Computed values

crystal & symmetry & theory & formation energy from the elements [eV atom⁻¹] \\
\hline
Sc4SnAsTe2 & P2/m & r²SCAN & -1.2 \\
Co$_4$Ni$_4$Pt$_5$ & I4/m, no. 87 & r²SCAN & -0.1 \\
C$_{13}$H$_{12}$N$_2$O$_4$S$_2$ & P$\bar{1}$, no. 2 & r2SCAN+rVV10 & -0.2 \\
Ba3ZnIn2 & Cmmm & r²SCAN & -0.4 \\